Mg6AgIn3 (space group P21/m) by r2SCAN => crystallographic density D$_x$ 4.60 g/cm3, energy relative to competing phases 34 meV per atom, energy of cohesion 2.15 eV/atom, Fermi-level density of states 0.37 per eV per atom
Cs3As2Cl9 (space group P-3m1) by r2SCAN+rVV10 => crystallographic density D$_x$ 3.49 g/cm3, energy relative to competing phases -53 meV per atom, energy of cohesion 3.05 eV/atom
caledonite (Pb$_5$Cu$_2$(CO$_3$)(SO$_4$)$_3$(OH)$_6$) by r2SCAN => crystallographic density D$_x$ 5.62 g/cm3, energy relative to competing phases 0 meV per atom, energy of cohesion 4.30 eV/atom [measured: density 5.8 g/cm³ (caledonite)]
NiGe(BO$_3$)$_2$ (space group R-3, no. 148) by r2SCAN+U+rVV10 => crystallographic density D$_x$ 4.86 g/cm3, energy relative to competing phases -11 meV per atom
Ag$_4$HgGe$_2$S$_7$ (space group Cc, no. 9) by r2SCAN+rVV10 => crystallographic density D$_x$ 5.35 g/cm3, energy relative to competing phases 4 meV per atom, energy of cohesion 3.35 eV/atom [measured: density 5.321 g/cm³ (monoclinic, X-ray density)]
EuZn$_2$Sb$_2$ (space group P-3m1, no. 164) by r2SCAN+rVV10 => crystallographic density D$_x$ 6.75 g/cm3, energy relative to competing phases -13 meV per atom, energy of cohesion 2.86 eV/atom, Fermi-level density of states 0.12 per eV per atom
TlAg$_{11}$V$_{12}$F$_{72}$ (space group C2/m, no. 12) by r2SCAN => crystallographic density D$_x$ 4.07 g/cm3, energy relative to competing phases 12 meV per atom, energy of cohesion 4.16 eV/atom
CoNi$_7$ (space group Fm-3m, no. 225) by r2SCAN => crystallographic density D$_x$ 9.23 g/cm3, energy relative to competing phases 11 meV per atom, energy of cohesion 4.66 eV/atom, Fermi-level density of states 1.00 per eV per atom
hexagonal MoTe$_2$ by r2SCAN+rVV10 => crystallographic density D$_x$ 7.57 g/cm3, energy relative to competing phases -79 meV per atom, energy of cohesion 3.98 eV/atom [measured: density 7.7 g/cm³, cohesive energy 4.05 eV per atom (heats of formation)]
BaSrO$_2$ (space group R-3m, no. 166) by r2SCAN => crystallographic density D$_x$ 5.57 g/cm3, energy relative to competing phases 23 meV per atom, energy of cohesion 5.22 eV/atom
RbSnTe$_2$ (space group I4/mcm, no. 140) by r2SCAN+rVV10 => crystallographic density D$_x$ 5.28 g/cm3, energy relative to competing phases 36 meV per atom, energy of cohesion 3.00 eV/atom, Fermi-level density of states 0.27 per eV per atom
ScTaC (space group Pmmn, no. 59) by r2SCAN+rVV10 => crystallographic density D$_x$ 8.61 g/cm3, energy relative to competing phases 11 meV per atom, energy of cohesion 7.40 eV/atom, Fermi-level density of states 0.31 per eV per atom
Ca$_7$ZnSc$_{16}$Se$_{32}$ (space group C2/m, no. 12) by HSEsol => crystallographic density D$_x$ 4.37 g/cm3, energy relative to competing phases 30 meV per atom
aluminate sodalite Sr$_4$Al$_6$WO$_{16}$ (space group I-43m, no. 217) by r2SCAN => crystallographic density D$_x$ 3.65 g/cm3, energy relative to competing phases 22 meV per atom, energy of cohesion 6.25 eV/atom
Y$_6$AgS$_4$ (space group C2/m, no. 12) by r2SCAN => crystallographic density D$_x$ 4.96 g/cm3, energy relative to competing phases 82 meV per atom, energy of cohesion 5.24 eV/atom, Fermi-level density of states 0.58 per eV per atom
Zr$_5$ZnSb$_3$ (space group P6$_3$/mcm, no. 193) by r2SCAN => crystallographic density D$_x$ 7.79 g/cm3, energy relative to competing phases -66 meV per atom, energy of cohesion 4.97 eV/atom, Fermi-level density of states 0.42 per eV per atom